## Pb2ZrTiO6 (PZT 50/50) (No. 160), interstitial Pt (Pt_i)
DD-RSH-CAM results
nearest-neighbour Pt–O distance, charge state +5: 1.92 angstrom
nearest-neighbour Pt–O distance, charge state +4: 2.01 angstrom
nearest-neighbour Pt–O distance, charge state +3: 2.02 angstrom
nearest-neighbour Pt–O distance, charge state +2: 2.02 angstrom

## cassiterite (tin dioxide), Pt substitutional on Sn (PtSn)
r²SCAN results
remark: this charge state isn't settled
nearest-neighbour Pt–O distance, charge state +1: 1.97 angstrom
magnitude of the Pt displacement from its lattice site for defect charge +1: 0.00 angstrom
nearest-neighbour Pt–O distance, charge state 0: 2.02 angstrom
magnitude of the Pt displacement from its lattice site for defect charge 0: 0.00 angstrom

## Aurivillius-phase SrBi2Ta2O9 (Cmc21), Pt on Sr's site
HSE06 results
nearest-neighbour Pt–O distance, charge state +2: 1.95 angstrom
magnitude of the Pt displacement from its lattice site for defect charge +2: 0.82 angstrom
nearest-neighbour Pt–O distance, charge state 0: 2.00 angstrom
magnitude of the Pt displacement from its lattice site for defect charge 0: 1.79 angstrom
nearest-neighbour Pt–O distance, charge state -2: 1.99 angstrom
magnitude of the Pt displacement from its lattice site for defect charge -2: 1.84 angstrom